Calculated properties

When CH2NH* dissociation to CHNH* + H* at the (111) surface of molybdenum is calculated with r2SCAN+rVV10//rev-vdW-DF2 (remark: the same calculation in rev-vdW-DF2 missed its lab check), the transition-state energy relative to the adsorbed reactant is 0.57 eV and the E_TS − E(gas-phase reactant) is -2.05 eV.